Calculated properties

Hf₄RhZn in P4/mmm, +3% biaxial strain in the (001) plane, other dimensions held / TM / calculated band gap: 0.0 eV
InGa₄AlN₆ in P3m1 / mBEEF / calculated band gap: 1.5 eV